Calculated properties

Formula  Space group  Case  Theory  Remark  Result
amorphous In-Zn oxide (In:Zn = 2:1)  -  12 O atoms (those within 4 Å of the defect) at an O vacancy (charge +2; the missing O was bonded to 3 In and 1 Zn; nearest metals In at 2.0 Å, Zn at 2.4 Å, In at 2.5 Å, In at 2.6 Å and Zn at 3.2 Å)  r²SCAN  not checked against measurements; a learned potential made the glass; without the cell's charged background, about 0.2 eV higher per unit of positive charge  mean initial-state ΔE_B(O 1s) relative to the same atoms with no defect 0.10 eV
gas-phase protolysis TiCpCl3 + HCl → TiCl4 + CpH  -  -  ωB97X-D3(BJ)  -  molar reaction entropy Δ_rS at T = 298 K and p = 1 bar 11.2 J/(mol K); change in zero-point energy on reaction 5.5 kJ mol⁻¹
hexagonal lanthanum sesquioxide  -  v_O-N_O complex, charge -1, at a 4-fold site of O and a 6-fold site of O, Cs symmetry, atom: the defect's N, with 4 La as neighbours  RPBE at r2SCAN's lattice  -  highest single-atom vibrational wavenumber with all other atoms frozen 479 cm-1
Rh(111) (clean surface)  -  Cl atom (bonded to W; one of 2 alike) of intact adsorbed WCl6, coverage 1.01 × 10¹⁴ cm⁻²  r2SCAN ΔSCF on r2SCAN+rVV10 geometries  not checked against measurements; at best metastable, as a reacted form is lower  Cl 2p3/2 BE shift, initial-state part (adsorbate-free surface WF added, reference: Cl bonded to W in gas-phase WCl₆) -1.13 eV
InP (001) (clean, 2x4 mixed-dimer reconstruction)  -  neutral B atom on In's site, 2.77 nm² supercell  r2SCAN+rVV10  this method missed its lab check  ΔE_seg from layer 6 to the surface layer, negative when the atom prefers the surface layer 0.35 eV; segregation energy from the sixth atomic layer to the second atomic layer (a fourfold site next to two cations) (negative if favourable) 0.14 eV; segregation energy from the sixth atomic layer to the second atomic layer (a threefold site next to one cation) (negative if favourable) 0.01 eV; segregation energy from layer 6 to layer 4, negative if favorable -0.32 eV
hydroxylated (010) surface of β-Ga₂O₃ with OH densities of 5.8 nm⁻² (terminal) and 5.8 nm⁻² (bridging)  -  surface O atom (bonded to H and Ga, and to Ga of the adsorbate; 0.3 Å below the adsorbate-free surface's top heavy atom) beside the adsorbed product of the step O-GaEt2* + H2O → O-GaEt(OH)* + C2H6 (earlier: GaEt3 binds at O-H and loses Et as C2H6), coverage 0.73 × 10¹⁴ cm⁻²  PBEsol ΔSCF on r2SCAN+rVV10 geometries  its lab check passed, but had no case like this; the product may have lower forms  BE(O 1s) relative to E_vac of the surface prior to adsorption (single-line experimental calibration) 537.78 eV; XPS chemical shift of O 1s from the substrate component 2.01 eV
transition state in the aqueous cleavage of the Si-C bond of Si(OH)2-CH2 in the ring Si(OH)2CH2(SiH2CH2) (a cluster model of SiC or SiCO) by water  -  3 further explicit waters, in pure water, direct path with no adduct; at this point: Si-O forms, Si-C breaks and 4 H transfers  ωB97M-V/SMD//B3LYP-D4  -  Wiberg bond index (WBI) for the Si-C bond to the departing group 0.19; intrinsic atomic orbital (IAO) charge on the Si center 1.77 e; IAO charge q(C) of the leaving atom -1.25 e; Si-O WBO (bond being formed) 0.64
bare InP(111)A-(2×2)  -  reaction AsH3(g) → AsH2* + H* (dissociative adsorption; AsH2 goes to the In atom and H to the P atom) at two bonded surface atoms (bare In and bare P), 1.80 nm² supercell  HSE06-D3(BJ)//r2SCAN+rVV10  not checked against measurements  adsorption energy prior to reaction, negative for binding -0.50 eV; reaction energy relative to the separated reactants -1.00 eV
NO adsorbed on bare GaAs(110)  -  coverage 0.74 per nm², intact  r2SCAN+rVV10  -  net charge of the adsorbed species by Bader partitioning -0.15 e; VL shift upon adsorption -0.06 eV; absolute Hirshfeld spin moment of the adsorbate 0.90 μ_B
β-Si₃N₄(0001) with 6.0 NH₂/nm² and 6.0 NH/nm²  -  band of the N-H stretch of hydrogen-bonded NH2 bonded to Si (the lower in wavenumber of 2 such; one mode per cell) at the reacting site after the step N-Hf(NH2)(NMe2)2* + NH3 → N-Hf(NH2)2(NMe2)* + HNMe2 (earlier: Hf(NMe2)4 binds at N-H and loses NMe2 as HNMe2, then NH3 replaces the grafted group's NMe2 with NH2, releasing HNMe2), 1.5 nm² surface cell  PBEsol  not checked against measurements; another conformer than in r2SCAN+rVV10; the product may have lower forms  I_IR per cell (E ⊥ surface) 120 km/mol
monoclinic HfO2  P21/c  W on Hf's site next to a vacancy of O, charge +2, spin 1, on the O site with 3 Hf at a mean 2.08 Å, about C1 symmetry, nucleus: Hf with 7 O at 2.04 to 2.23 Å, 3.37 Å from the atom with the most spin  PBEsol on HSE06 geometries  -  spin density integrated over the atom's Voronoi cell 0.012 electrons
oxidative addition reaction RuH₂(PF₃)₃ + CH₃CH₂I → RuH₂(C₂H₅)I(PF₃)₃ in the gas phase  -  -  ωB97X-D3(BJ)  a species has a lower, rearranged form  molar reaction entropy Δ_rS at T = 298 K and p = 1 bar -201.3 J/(mol K); change in zero-point energy on reaction 6.5 kJ mol⁻¹
amorphous Ga-Zn oxide (Ga:Zn = 1:2)  -  Zn atom (bonded to 4 O; 3.97 Å from the defect) at an O vacancy (charge 0; the missing O was bonded to 1 Ga and 2 Zn; nearest metals Zn at 1.3 Å, Ga at 1.6 Å, Zn at 1.7 Å, Zn at 3.4 Å and Ga at 3.5 Å)  LAK on r2SCAN geometries  such values missed their lab check; a learned potential made the glass  ⁶⁷Zn quadrupolar coupling constant C_Q 15.1 MHz
gaseous Zn(OH)(iPr-amd)  -  name: (N,N'-diisopropylacetamidinato)(hydroxo)zinc  binary-encounter-Bethe (BEB) theory on G0W0 levels//ωB97X-D3(BJ)  not checked against measurements  electron-impact TICS at 8 eV 0.0169 Å²; electron-impact TICS at 10 eV 0.363 Å²; electron-impact TICS at 12 eV 1.21 Å²; electron-impact TICS at 15 eV 3.98 Å²; electron-impact TICS at 20 eV 10.4 Å²; electron-impact TICS at 30 eV 20.0 Å²
reaction Pt(CH2CHCH2)2(g) → Pt(s) + 7/4 CH2CCH2(g) + 3/4 CH4(g)  -  -  RPBE//rev-vdW-DF2  this method missed its lab check, putting depositions too far uphill  ΔE_elec of reaction 0.70 eV; reaction Gibbs energy at 200 °C with all gaseous species at partial pressures of 1 bar -0.65 eV; reaction Gibbs energy at 300 °C with all gaseous species at partial pressures of 1 bar -0.89 eV; reaction Gibbs energy at 400 °C with all gaseous species at partial pressures of 1 bar -1.14 eV
amorphous oxide of In and Ga in the atomic ratio 1:5  -  Ga atom (bonded to 4 O; to 5 O without the defect; 3.81 Å from the defect) at an O vacancy holding one H (charge +1; as H on metal; the missing O was bonded to 3 Ga; nearest metals Ga at 2.0 Å, Ga at 2.1 Å, Ga at 2.2 Å, In at 3.5 Å and In at 3.7 Å)  LAK on r2SCAN geometries  such values missed their lab check; a learned potential made the glass  ⁷¹Ga quadrupole coupling C_Q (eQV_zz/h) 28.6 MHz